Task: estimate the PBEsol ΔSCF on r2SCAN+rVV10 geometries result for a surface Cu atom (bonded to 9 Cu, and to Cl and Sn of the adsorbate; level with the adsorbate-free surface's top heavy atom) beside reacted SnCl4 (split into Cl2Sn (on Cu) and 2 × Cl (on Cu)) on clean Cu(111) surface (surface coverage 1.14 nm⁻²) (remark: its lab check passed, but had no case like this; other products may be lower).
Answer: Fermi-referenced Cu 2p3/2 XPS binding energy calibrated to a single measured peak 932.91 eV and Cu 2p3/2 CLS relative to the substrate component 0.10 eV